h-BN (P63/mmc), Be on B's site next to Si on B's site, at the measured lattice, charge -1, spin 1/2, about C1 symmetry, nucleus: N with 2 B at 1.41 to 1.44 Å and 1 Si at 1.70 Å, 1.7 Å from the atom with the most spin / PBEsol on HSE06 geometries (remark: this charge is never the stable one) / isotropic part of the nitrogen-14 hyperfine tensor 18.1 MHz / dipolar hyperfine coupling T of ¹⁴N (A∥ = A_iso + 2T) 2.70 MHz / ¹⁴N quadrupole coupling constant e²qQ/h -0.92 MHz / net unpaired spin inside the atomic Voronoi polyhedron 0.055 electrons
wurtzite AlN (No. 186), substitutional Ga on the Al site next to substitutional Li on the Al site (GaAl–LiAl), charge -1, spin 1/2, about Cs symmetry, nucleus: N with 4 Al at 1.89 to 1.91 Å, 2.88 Å from the atom with the most spin, mean of 2 alike / r²SCAN on HSE06 geometries (remark: in a test radical the isotropic part was over 25% off the all-electron value) / isotropic part of the nitrogen-14 hyperfine tensor 4.60 MHz / dipolar hyperfine coupling T of ¹⁴N (A∥ = A_iso + 2T) 2.58 MHz
wurtzite GaN (No. 186), substitutional O on the N site next to a N vacancy (ON–VN), charge +1, spin 1/2, about Cs symmetry, nucleus: N with 4 Ga at 1.94 to 1.95 Å, 3.73 Å from the atom with the most spin, mean of 2 alike / HSE06 / isotropic part of the nitrogen-14 hyperfine tensor 13.1 MHz / dipolar hyperfine coupling T of ¹⁴N (A∥ = A_iso + 2T) 1.44 MHz / ¹⁴N quadrupole coupling constant e²qQ/h 0.38 MHz / quadrupole asymmetry parameter 0.53 / net unpaired spin inside the atomic Voronoi polyhedron 0.032 electrons / integrated s spin density inside the atomic PAW sphere 0.004 electrons
sinoite (Si2N2O), substitutional B on the Si site next to antisite N on the O sublattice (BSi–NO), charge -1, spin 1/2, about C1 symmetry, nucleus: N with 1 B at 1.60 Å and 2 Si at 1.70 to 1.71 Å, 2.43 Å from the atom with the most spin / HSE06 / isotropic part of the nitrogen-14 hyperfine tensor 15.7 MHz / dipolar hyperfine coupling T of ¹⁴N (A∥ = A_iso + 2T) 3.22 MHz / ¹⁴N quadrupole coupling constant e²qQ/h -2.22 MHz / quadrupole asymmetry parameter 0.23 / net unpaired spin inside the atomic Voronoi polyhedron 0.059 electrons / integrated s spin density inside the atomic PAW sphere 0.006 electrons